First-principles data

## aqueous Si–N bond cleavage by OH⁻ at a SiF-NH corner site of the Si4(NH)6 cage model of silicon nitride (other corners H-terminated), 3 further explicit waters, etchant at 1 mol/L, associative path
PBE0-D3(BJ)/SMD//B3LYP-D4 results
remark: this method missed its lab check
Gibbs free energy of association of the separated reactants into the reactant complex at 25 °C: 27.9 kJ mol⁻¹
first transition-state free energy referenced to the reactants at infinite separation (silicon–oxygen bond formation, 25 °C): 54.5 kJ mol⁻¹
Gibbs free energy at 25 °C of adduct intermediate Int1 referenced to the infinitely separated reactants: -9.1 kJ mol⁻¹
free energy of the hydrogen-transfer transition state TS2 with respect to the isolated reactants at 25 °C: 1.9 kJ mol⁻¹
ΔG(IM2) relative to isolated reactants (adduct, T = 25 °C): -4.9 kJ mol⁻¹
free energy at 25 °C of the third activated complex (cleavage of the Si-N bond) with the separated reactants taken as zero: -1.1 kJ mol⁻¹

## the aqueous cleavage of the Ge-Si bond of GeH(OH)2-SiH3 (a cluster model of SiGe) by HF, 3 further explicit waters, etchant at 1 mol/L, associative path
ωB97M-V/C-PCM//B3LYP-D4 results
remark: this method missed its lab check
Gibbs free energy of association of the separated reactants into the reactant complex at 25 °C: 15.6 kJ mol⁻¹
Gibbs free energy at 25 °C of adduct intermediate Int1 referenced to the infinitely separated reactants: 59.8 kJ mol⁻¹
Gibbs free energy of TS2 (Ge–Si bond cleavage) relative to the separated reactants at 25 °C: 166.9 kJ mol⁻¹
relative free energy of the bond-cleaved second intermediate bearing a new group on its center (25 °C, sum of isolated reactants set to zero): 163.2 kJ mol⁻¹
ΔG(separated reactants → product complex) at 25 °C: -17.0 kJ mol⁻¹

## hydrolysis of the Si–O bond in the SiO2 cluster model SiF3-OSi(OH)3 by H2O in aqueous solution, 3 further explicit waters, in pure water, associative path
ωB97M-V/SMD//B3LYP-D4 results
remark: this method missed its lab check
Gibbs free energy of association of the separated reactants into the reactant complex at 25 °C: 8.1 kJ mol⁻¹
first transition-state free energy referenced to the reactants at infinite separation (silicon–oxygen bond formation, 25 °C): 19.1 kJ mol⁻¹
Gibbs free energy at 25 °C of adduct intermediate Int1 referenced to the infinitely separated reactants: 7.0 kJ mol⁻¹
ΔG(IM2) relative to isolated reactants (adduct, T = 25 °C): 7.0 kJ mol⁻¹
free energy of the third activated complex (H transfer) relative to the sum of the individual reactant free energies at 25 °C: 27.2 kJ mol⁻¹
relative free energy ΔG of the adduct INT3 at 25 °C with the separated reactants as reference: 24.6 kJ mol⁻¹

## Si–O bond cleavage in Si(OSiH3)3-OH (a cluster model of SiO2) by aqueous F⁻ in the presence of NH4⁺, 3 further explicit waters, etchant at 1 mol/L, its parts already together, associative path
ωB97M-V/C-PCM//B3LYP-D4 results
remark: this method missed its lab check
Gibbs free energy of association of the separated reactants into the reactant complex at 25 °C: 13.6 kJ mol⁻¹
first transition-state free energy referenced to the reactants at infinite separation (silicon–fluorine bond formation, 25 °C): 40.7 kJ mol⁻¹
Gibbs free energy at 25 °C of adduct intermediate Int1 referenced to the infinitely separated reactants: 22.4 kJ mol⁻¹
ΔG(IM2) relative to isolated reactants (adduct, T = 25 °C): 49.0 kJ mol⁻¹
free energy at 25 °C of the third activated complex (cleavage of the Si-O bond) with the separated reactants taken as zero: 62.1 kJ mol⁻¹
ΔG(separated reactants → product complex) at 25 °C: 23.4 kJ mol⁻¹